Simulation summary

compound, symmetry, system, method, result
Sc2GeSi2, "P4/mbm, no. 127", -, MACE-MPA-0 (machine-learned potential), formation energy -0.58 eV/atom
LaNaO2, R-3m, on the lattice of LaCuO2, DFT-HSE06, calculated band gap 3.03 eV